When Y3ScO6 [R3] is calculated with HSE06, the calculated bandgap is 6.26 eV.